Calculated properties

DFT-r2SCAN run on AlB2-type BaGa₂ finished: volume per atom = 29.1 Å³/atom
DFT-r2SCAN run on LaTlInSbSe₄ (P2/m) finished: volume per atom = 30.4 Å³/atom